Computed values

DFT (PBEsol) predicts that monoclinic PtIr2PdGe2Si2 (space group #6) has a mean bond length at the Pd site for 10-fold coordination of 2.682 Å and a mean bond length at the Ir site for 10-fold coordination of 2.671 Å.